DFT-HSE06 run on CeCoGeH (space group P4/nmm), (100) surface, 9.9 Å film (remark: doubtful: it includes the strain energy of another functional's geometry) finished: surface energy γ = 1.61 J m-2
DFT-HSE06 run on Al₃Ag₅ (space group R3m), (112̄0)-oriented surface, 5.8 Å thick (remark: doubtful: it includes the strain energy of another functional's geometry) finished: surface energy γ = 0.89 J m-2
rev-vdW-DF2 run on Au₆NiMg (space group P4/mmm) finished: near-Fermi-level density of states (DOS, window half-width ≈ 0.4 eV) = 0.486 states/eV per atom
DFT-HSE06 run on GaMgSrGe₂ (space group I4̄m2), (100)-oriented surface, 8.6 Å thick (remark: doubtful: it includes the strain energy of another functional's geometry) finished: surface energy γ = 0.78 J m-2
OFR2 run on MoZrSeTe₃ (space group P3m1), I_{Te} (site 3 of 3), 1 out of 12 (remark: doubtful: it includes the strain energy of another functional's geometry) finished: substitutional energy = -0.64 eV
HSEsol run on InPt₂Hf₂Sb (space group I4̄2d) finished: calculated bandgap energy = 1.18 eV
mBEEF run on In7AlAs5Sb3 (space group Pm), Te substituting for As (site 1 of 5), 1 in 10 (remark: doubtful: it includes the strain energy of another functional's geometry) finished: substitutional energy = 0.35 eV
DFT-r2SCAN run on TlSe-type In₀.₅Ga₀.₅Te (space group I4/mcm), (100)-oriented surface, 16.5 Å thick finished: average nearest-neighbour interatomic distance = 2.832 angstrom, z_max − z_min of the slab's atomic positions = 15.61 angstrom, minimum interatomic distance = 2.617 angstrom